First-principles data

ThZr₂F₁₂ (C2/m), n-type conduction
functional: HSE06 with spin–orbit coupling
absolute Seebeck coefficient S(T = 600 K) at doping level N = 1e+18 cm⁻³: -704 uV/K
absolute Seebeck coefficient S(T = 600 K) at doping level N = 1e+19 cm⁻³: -505 uV/K
absolute Seebeck coefficient S(T = 600 K) at doping level N = 1e+20 cm⁻³: -308 uV/K
absolute Seebeck coefficient S(T = 600 K) at doping level N = 1e+21 cm⁻³: -113 uV/K

TbAl₃(BO₃)₄ (R32)
functional: r2SCAN meta-GGA
√⟨u_c²⟩ of Tb at 298 K: 0.070 angstrom
√⟨u_⊥c²⟩ of Tb at 298 K: 0.072 angstrom
√⟨u_c²⟩ of Al at 298 K: 0.061 angstrom
√⟨u_⊥c²⟩ of Al at 298 K: 0.057 angstrom
√⟨u_c²⟩ of B at 298 K: 0.071 angstrom
√⟨u_⊥c²⟩ of B at 298 K: 0.059 angstrom

BaMo₂TeO₉ (P2₁)
functional: r2SCAN meta-GGA
c_v at 298 K: 0.406 J/(g K)

YIn(PO₄)₂ (I4̄m2), p-type transport
functional: r²SCAN with spin–orbit coupling
maximum PF/τ at 300 K: 11 ×10¹⁰ W/(m K² s)
maximum PF/τ at 600 K: 32 ×10¹⁰ W/(m K² s)
maximum PF/τ at 900 K: 44 ×10¹⁰ W/(m K² s)